First-principles data

GaN (gallium mononitride), Cd-for-Ga substitution adjacent to a Cd-for-Ga substitution, net charge -1, electron spin 1/2, roughly Cs local symmetry; r²SCAN on HSE06 geometries; spin population summed over all Cd atoms: 0.06 electrons; spin population summed over all Ga atoms: -0.02 electrons; spin population summed over all N atoms: 0.95 electrons
zinc-blende GaAs [F-43m], Be on Ga's site next to Ga on As's site, charge -1, atom: Ga with 3 Ga at 2.38 Å, part of the defect; HSE06 ΔSCF on r²SCAN geometries (remark: such values missed their lab check, which had only other elements; one k-point can split like atoms by about 0.3 eV); ΔE<sub>B</sub>(Ga 2p) relative to the perfect crystal: -0.99 eV
the aqueous cleavage of the Al-N bond of AlCl2(H2O)-NHAl(OH)2(H2O) (a cluster model of AlN) by HCl, 3 further explicit waters, etchant at 1 mol/L, its parts already together, a path on which the metal first binds the new group; PBE0-D3(BJ)/SMD//B3LYP-D4 (remark: this method missed its lab check; a structure keeps a stray imaginary mode; includes the metal's uptake of water; the metal may hold too few waters; forms with a further bridge, which can be much lower, were left out); ΔG(separated reactants → reactant complex) at 25 °C: -32.2 kJ mol⁻¹
amorphous In-Ga-Zn oxide (In:Ga:Zn = 1:4:1), Ga atom (with a share of the trapped electrons; neighbours O at 1.85, 1.91 and 2.02 Å; nearest metal In at 2.67 Å; 1.52 Å from the defect) at an O vacancy (charge 0; the missing O was bonded to 1 In, 1 Ga and 1 Zn; nearest metals Ga at 1.5 Å, In at 1.6 Å, Zn at 2.2 Å, Ga at 3.3 Å and Ga at 3.6 Å); r²SCAN (remark: not checked against measurements; a learned potential made the glass; with the core hole its sign may differ); initial-state Ga 1s core-level binding energy shift relative to the Ga average in the defect-free film: 0.57 eV; initial-state gallium 1s core-electron binding energy minus that of the same atom without the defect: 0.52 eV
amorphous Ga-Zn-O with Ga:Zn = 2:1, Ga atom (bonded to 4 O; to 5 O without the defect; 3.90 Å from the defect) at interstitial H (charge -1; as a hydroxyl; nearest metals Ga at 2.4 Å, Ga at 2.4 Å, Ga at 2.7 Å, Zn at 2.8 Å and Ga at 3.1 Å); HSE06 on r²SCAN geometries (remark: such values missed their lab check; a learned potential made the glass; metals trap two of the electrons; includes a lasting rearrangement of the glass; the sign means little, as η is near 1); ⁷¹Ga quadrupole coupling constant (C_Q): 11.1 MHz
diamond (carbon), substitutional Al impurity adjacent to a substitutional Si impurity, minimum-energy configuration at every charge state; HSE (remark: the pair may not be bound); (0/+) CTL above the VBM: 2.71 eV; d(E<sub>T</sub> − E<sub>V</sub>)/dp, +1/0 level: 16 meV/GPa; pressure coefficient of E<sub>C</sub> − ε(+1/0): -10 meV/GPa
extra rhodium atom in phosphosilicate glass with a 1:8 P-to-Si ratio, q = +3, midgap Fermi level, mean over the most stable site in each supercell; r²SCAN (remark: not checked against measurements; the glass is a bond-switching model); heat of solution relative to bulk Rh: 9.38 eV; solution energy (atomic Rh reference): 3.98 eV
RhAl (rhodium aluminide) [Pm-3m, No. 221], Sc diffusing by the vacancy mechanism, Al-site substitutional–vacancy pair, vacancy also on the Al site; PBEsol on r²SCAN geometries (remark: not checked against measurements; activation energies built on it missed their lab check); migration energy for three-dimensional diffusion: 2.23 eV; E<sub>saddle</sub>,max (solute hops) − E<sub>min</sub> (solute–vacancy pair): 2.23 eV
H interstitial in amorphous In-Ge-O (In:Ge = 5:1), average over samples; HISS + transition-state theory with r²SCAN prefactors (remark: a learned potential made the glass; the activation energy is too high, to judge by measurements on In-Ga-Zn oxides); log10 of the defect diffusivity in cm²/s, charge +1, 100 °C: -17.6; log10 of the defect diffusivity in cm²/s, charge +1, 200 °C: -14.2; log10 of the defect diffusivity in cm²/s, charge +1, 300 °C: -12.0; log10 of the defect diffusivity in cm²/s, charge +1, 400 °C: -10.5
Ge(110):H, reaction GaCH3(g) + H* → GaH(CH3)* (insertion in a surface bond) at a surface Ge atom, surface cell area 1.36 nm²; r²SCAN+rVV10; R(Ga-Ge) in the transition-state geometry, new bond: 3.22 Å; R(Ga-H) in the transition-state geometry, new bond: 1.58 Å; TS bond length of the Ge–H bond that is cleaved: 2.19 Å; lower limit of the transition-state imaginary frequency: 578 1/cm
reaction Ir(acac)(CO)<sub>2</sub>* → Ir(CH<sub>3</sub>C(O)CC(CH<sub>3</sub>)O)(CO)<sub>2</sub>* + H* on Ir(111) precovered with 3.7 NH per nm², 1.61 nm² cell, acac: acetylacetonate; r²SCAN+rVV10//rev-vdW-DF2 (remark: the same calculation in rev-vdW-DF2 missed its lab check on clean surfaces' barriers; the layer has a lower arrangement that the search missed; the barrier may be far too high, as the path may not begin at the reactant's lowest pose; the search may have missed a lower arrangement of the layer); E<sub>TS</sub> − E<sub>IS</sub>, with the adsorbed reactant as initial state: 1.00 eV; E<sub>TS</sub> relative to the gas-phase reactant: -2.19 eV; ΔE<sub>TS</sub> relative to the clean surface (gas-phase reference for both): 0.39 eV
anatase TiO2 [I41/amd], Cu on Ti's site, net spin 4 μB at charge +1 and 3 μB at charge 0; HISS (remark: the same atoms are lower as another defect; a real capture probably passes through an excited state; such barriers missed their lab check, and real ones can be far lower); electron capture barrier from Marcus theory (initial charge state +1): 0.65 eV